{"formula": "Zr2C", "sg": "P-3m1", "xc": "RPA on RPBE's orbitals, for PBEsol's lowest face", "RPA surface energy [J/m²]": 1.74}
{"formula": "TaCuGa2", "sg": "P4/mmm", "xc": "RPA on RPBE's orbitals, for r2SCAN's lowest face", "RPA surface energy [J/m²]": 1.83}
{"formula": "CuTlAs", "sg": "P4/nmm", "xc": "RPA on RPBE's orbitals, for r2SCAN+rVV10's lowest face", "RPA surface energy [J/m²]": 0.26}
{"formula": "α-Al2O3", "sg": "R-3c", "xc": "RPA on RPBE's orbitals, for r2SCAN+rVV10's lowest face", "RPA surface energy [J/m²]": 1.97}
{"formula": "ZrNbC2", "sg": "R-3m", "xc": "RPA on RPBE's orbitals, for r2SCAN's lowest face", "RPA surface energy [J/m²]": 1.91}
{"formula": "CaTi3N4", "sg": "Pm-3m", "xc": "RPA on RPBE's orbitals, for r2SCAN+rVV10's lowest face", "RPA surface energy [J/m²]": 0.85}
{"formula": "Ni2Al", "sg": "P-3m1", "xc": "RPA on RPBE's orbitals, for r2SCAN's lowest face", "RPA surface energy [J/m²]": 2.15}
{"formula": "CsCl-type NiGa", "xc": "RPA on RPBE's orbitals, for r2SCAN's lowest face", "RPA surface energy [J/m²]": 1.36}
{"formula": "TlO(OH)", "sg": "Pmn21", "xc": "RPA on RPBE's orbitals, for r2SCAN's lowest face", "RPA surface energy [J/m²]": 0.70}
{"formula": "Mg2HfO4", "sg": "C2/m", "xc": "RPA on RPBE's orbitals, for r2SCAN's lowest face", "RPA surface energy [J/m²]": 0.82}
{"formula": "rock salt zirconium nitride", "xc": "RPA on RPBE's orbitals, for r2SCAN+rVV10's lowest face", "RPA surface energy [J/m²]": 1.89}
{"formula": "YAuO2", "sg": "R-3m", "xc": "RPA on RPBE's orbitals, for r2SCAN's lowest face", "RPA surface energy [J/m²]": 0.86}
{"formula": "Zr2AuSb3", "sg": "P-4m2", "xc": "RPA on RPBE's orbitals, for r2SCAN's lowest face", "RPA surface energy [J/m²]": 0.94}
{"formula": "OsPdAl2", "sg": "P4/mmm", "xc": "RPA on RPBE's orbitals, for r2SCAN's lowest face", "RPA surface energy [J/m²]": 2.29}